AgCuIn2S4 [I-42m] | DFT-HSE06 | volume: 23.0 Å³/atom